When BiAlO3 (space group Cm, #8) is calculated with an optimally tuned hybrid (PBE-based, with a spin-orbit correction), the offset of the lowest direct gap above the band gap, calculated with the optimally tuned hybrid is 0.44 eV.
We ran an optimally tuned hybrid (PBE-based, with a spin-orbit correction) on magnesium telluride (space group P4_2/mnm, #136) and found that its offset of the lowest direct gap above the band gap, calculated with the optimally tuned hybrid is 0.00 eV.
We ran an optimally tuned hybrid (PBE-based, with a spin-orbit correction) on Lu2MgSnO6 (space group P2_1/c, #14) and found that its offset of the lowest direct gap above the band gap, calculated with the optimally tuned hybrid is 0.00 eV.
When barium oxide (space group I4/m, #87) is calculated with an optimally tuned hybrid (PBE-based, with a spin-orbit correction), the offset of the lowest direct gap above the band gap, calculated with the optimally tuned hybrid is 0.00 eV.